Simulation summary

| crystal | symmetry | case | method | remark | result |
|---|---|---|---|---|---|
| InGaS₂ | - | Pb_Ga in a sheet, on 1 of 9 sublattice sites | LDA | doubtful | work function 5.39 eV |
| antifluorite Ir₂P | - | (111)-oriented surface, 9.7 Å thin film | LDA | - | work function 5.29 eV |
| Ga4SnSiO10 | Amm2 | - | GGA-PBEsol | - | lattice parameter a 9.842 Å; b-axis length 3.637 Å; lattice constant c 9.825 Å |
| NbSiC2 | P63mc | - | SevenNet-0 (machine-learned potential) | doubtful: it relaxed to a cell whose proportions differ from the given one's by over 8% | bulk modulus B 186 GPa |
| α-MoTe₂ | - | V_Te×, 24-atom supercell | LDA | - | calculated HOMO-LUMO gap 0.128 eV |
| NaSnSb | P6₃mc | - | GGA-PBEsol | - | atomic volume 31.0 A^3/atom |
| Cu | - | (001)-oriented slab, thickness t ≈ 11 Å | GGA-PBE | - | lattice parameter a 2.576 Å; mean nearest-neighbour distance 2.538 Å; z_max − z_min of the atomic positions 8.917 Å |
| TiNbGeSi₃ | C2 | - | GGA-PBEsol | - | separation of the closest pair of atoms 2.542 Å |
| rutile ZnF2 | P42/mnm | (110) surface, 13.3 Å film | WC | - | electron affinity χ 5.02 eV |
| GaAlAs2 | P3m1 | (11-20) surface, 10.0 Å film | HSE | - | calculated E_g 1.95 eV |
| monoclinic In₂Ge₂O₇ | - | (110)-oriented surface, 5.2 Å thin film | GGA-PBEsol | - | electron affinity χ 5.78 eV |
| Rb2BrI | P4/mmm | - | GGA-PBEsol | - | atomic volume 44.6 A^3/atom |